Simulation summary

At the r2SCAN ΔSCF on r2SCAN+rVV10 geometries level, a surface Al atom (bonded to 6 Ni and 4 Al, and to C of the adsorbate; level with the adsorbate-free surface's top heavy atom) beside reacted ZnMe2 (split into CH3Zn (on Al and Ni) and CH3 (on Al and Ni)) on clean NiAl(110) (coverage 1.08 per nm²) (remark: its lab check passed, but had no case like this; its calibration, in a metal, may not carry over; other products may be lower) shows a core-level Al 2p3/2 binding energy (from the Fermi level, calibrated to one measured line) of 72.72 eV.
At the r2SCAN ΔSCF on r2SCAN+rVV10 geometries level, a surface Al atom (bonded to 6 Al, and to Cl of the adsorbate; 0.4 Å above the adsorbate-free surface's top heavy atom) beside intact adsorbed MoO2Cl2 on adsorbate-free Al (111) facet (coverage 0.91 per nm²) (remark: its lab check passed, but had no case like this; partly dissociated, with a bond stretched by over 18%; at best metastable, as a reacted form is lower) shows a core-level Al 2p3/2 binding energy (from the Fermi level, calibrated to one measured line) of 73.13 eV, a core-level Al 2p3/2 binding-energy shift (relative to the substrate's own line) of 0.48 eV, an initial-state part of the Al 2p3/2 shift (relative to the substrate's own line) of 0.54 eV and a final-state (screening) part of the Al 2p3/2 shift (relative to the substrate's own line) of -0.06 eV.
According to PBEsol ΔSCF on r2SCAN+rVV10 geometries, a surface Al atom (bonded to F and 3 O, and to N of the adsorbate; 1.6 Å below the adsorbate-free surface's top heavy atom) beside intact adsorbed SiH(NMe2)3 on amorphous Al2O3 bearing 7.2 fluorine atoms per square nanometer (coverage 0.90 per nm²) (remark: its lab check passed, but had no case like this; one small patch, and a learned potential made the glass; the surface is metastable, as it has a lower form; its calibration, in a metal, may not carry over) has a core-level Al 2p3/2 binding energy (from the vacuum level of the adsorbate-free surface, calibrated to one measured line) of 81.22 eV.
At the r2SCAN ΔSCF on r2SCAN+rVV10 geometries level, a surface Al atom (bonded to 3 N, and to Cl of the adsorbate; 1.7 Å below the adsorbate-free surface's top heavy atom) beside reacted AlMe2Cl (split into C2H6Al (on Al and F) and Cl (on Al)) on AlN(0001), with three F for every four top Al atoms (coverage 1.00 per nm²) (remark: its lab check passed, but had no case like this; the slab has an unscreened polarization field; the slab's own field lowers the top's lines by roughly 0.55 eV against the substrate's; its calibration, in a metal, may not carry over; other products may be lower) shows a core-level Al 2p3/2 binding energy (from the vacuum level of the adsorbate-free surface, calibrated to one measured line) of 79.92 eV.
According to RPBE ΔSCF on r2SCAN+rVV10 geometries, a surface Al atom (bonded to 6 Ru and 3 Al, and to 2 C of the adsorbate; 0.1 Å below the adsorbate-free surface's top heavy atom) beside intact adsorbed (benzene)(1,3-cyclohexadiene)ruthenium on clean RuAl(110) (coverage 1.00 per nm²) (remark: its lab check passed, but had no case like this; partly dissociated, with a bond stretched by over 18%; its calibration, in a metal, may not carry over; at best metastable, as a reacted form is lower) has a core-level Al 2p3/2 binding energy (from the Fermi level, calibrated to one measured line) of 72.21 eV.
At the PBEsol ΔSCF on r2SCAN+rVV10 geometries level, an Al atom (bonded to 3 C, and to Si and Ti of the surface) of intact adsorbed AlEt3 on bare C54-phase TiSi2(001) (coverage 0.64 per nm²) (remark: its lab check passed, but had no case like this; the thin slab distorts; the surface is metastable, as it has a lower form; its calibration, in a metal, may not carry over) shows a core-level Al 2p3/2 binding energy (from the Fermi level, calibrated to one measured line) of 72.35 eV.
According to HSE06 ΔSCF on r2SCAN+rVV10 geometries, an Al atom (bonded to 3 Cl, and to N of the surface) of intact adsorbed AlCl3 on β-Si3N4(0001) surface with 6.0 NH2 and 6.0 NH groups per nm² (coverage 0.67 per nm²) (remark: its lab check passed, but had no case like this; its calibration, in a metal, may not carry over) has a core-level Al 2p3/2 binding energy (from the vacuum level of the adsorbate-free surface, calibrated to one measured line) of 78.87 eV.
According to PBEsol ΔSCF on r2SCAN+rVV10 geometries, an Al atom (in C6H19AlN3; bonded to 3 N, and to O of the surface) of reacted Al(NMe2)3 (turned into C6H19AlN3 (with H from the slab, on O)) on α-cristobalite SiO2(101) with 4.9 Q³ silanols/nm² (coverage 0.61 per nm²) (remark: its lab check passed, but had no case like this; its calibration, in a metal, may not carry over; other products may be lower) has a core-level Al 2p3/2 binding energy (from the vacuum level of the adsorbate-free surface, calibrated to one measured line) of 78.88 eV.
At the PBEsol ΔSCF on r2SCAN+rVV10 geometries level, an Al atom (bonded to 3 C, and to O of the surface) of intact adsorbed AlMe3 on Si(100)-(2×1) with every dimer capped by one OH and one H, the OH groups aligned on one side of the row (coverage 0.85 per nm²) (remark: its lab check passed, but had no case like this; its calibration, in a metal, may not carry over; at best metastable, as a reacted form is lower) shows a core-level Al 2p3/2 binding energy (from the vacuum level of the adsorbate-free surface, calibrated to one measured line) of 76.70 eV.
At the PBEsol ΔSCF on r2SCAN+rVV10 geometries level, an Al atom (bonded to 3 Cl, and to Ru of the surface) of intact adsorbed AlCl3 on Ru(0001) surface with a monolayer of hydrogen adsorbed at fcc hollow sites (coverage 0.99 per nm²) (remark: its lab check passed, but had no case like this; its calibration, in a metal, may not carry over) shows a core-level Al 2p3/2 binding energy (from the Fermi level, calibrated to one measured line) of 73.50 eV.
At the RPBE ΔSCF on r2SCAN+rVV10 geometries level, an Al atom (in AlCl2; bonded to 2 Cl, and to 2 Si of the surface) of reacted AlMeCl2 (split into AlCl2 (on Ni and Si) and CH3 (on Si)) on bare NiSi(010), in the setting Pnma, whose b is the shortest axis (coverage 0.89 per nm²) (remark: its lab check passed, but had no case like this; the thin slab distorts; the surface is metastable, as it has a lower form; its calibration, in a metal, may not carry over; other products may be lower) shows a core-level Al 2p3/2 binding energy (from the Fermi level, calibrated to one measured line) of 73.08 eV.
At the HSE06 ΔSCF on r2SCAN+rVV10 geometries level, an Al atom (bonded to 2 C and Cl, and to O of the surface) of intact adsorbed AlMe2Cl on clean (-111)-oriented monoclinic HfO2 surface (coverage 0.76 per nm²) (remark: its lab check passed, but had no case like this; its calibration, in a metal, may not carry over) shows a core-level Al 2p3/2 binding energy (from the vacuum level of the adsorbate-free surface, calibrated to one measured line) of 78.41 eV.